Computed values

crystal & system & theory & remark & core-level Ru 3d5/2 binding-energy shift (relative to the substrate's own line) [eV] & initial-state part of the Ru 3d5/2 shift (relative to the substrate's own line) [eV] & final-state (screening) part of the Ru 3d5/2 shift (relative to the substrate's own line) [eV] \\
\hline
bare, unpassivated (110) RuAl & surface Ru atom (bonded to 6 Al and 4 Ru, and to S of the adsorbate; 0.1 Å above the adsorbate-free surface's top heavy atom; one of 2 alike) beside intact adsorbed BuSH, adsorbate coverage of 1.00 per nm² & r²SCAN ΔSCF on r²SCAN+rVV10 geometries & its lab check passed, but had no case like this; at best metastable, as a reacted form is lower & 0.23 & 0.30 & -0.07 \\